DFT results

Calculations on an In atom (bonded to 5 O; 3.87 Å from the defect) at an O vacancy holding two H (charge 0; as two H on metals; the missing O was bonded to 2 In, 1 Ga and 1 Zn; nearest metals Ga at 1.8 Å, In at 2.2 Å, In at 2.3 Å, Zn at 2.3 Å and In at 3.6 Å) in non-crystalline InGaZnO4 formed by cooling at 270 kelvin per picosecond with r2SCAN meta-GGA (remark: such values missed their lab check, which had only other elements; a learned potential made the glass) yield a quadrupole coupling C_Q of ¹¹⁵In of -242 MHz and a field-gradient asymmetry η of 0.66.